According to rev-vdW-DF2//r²SCAN+rVV10, tetrakis(dimethylamido)hafnium adsorbed on a full inhibitor layer of acetic acid (bound by AcOH + OH* → C2H3O2* + H2O; 0.7 per nm²) on methylated amorphous SiO2 with 2.8 Si-CH3/nm² and 1.4 OH/nm² (model of SiOCH) (A = 1.45 nm² per cell) (remark: not checked against measurements; one patch of a glass that a learned potential made; the slab may have a lower form) has an energy change on adsorption of the intact molecule (negative if bound) of -0.71 eV.
At the r²SCAN level, H at an interstitial site in low-density amorphous InGaZnO4, ρ = 5.53 g cm⁻³ (charge -1, hydroxyl O bonded to Ga at 1.94 Å and In at 2.22 and 2.53 Å, next O at 1.74 Å from H) (remark: a learned potential made the glass; this method's wavenumbers just missed their lab check) shows a harmonic O–H stretch wavenumber of 3078 cm^-1, an O–H bond distance of 0.999 Å and a net charge on H by Bader partitioning of 0.63 e.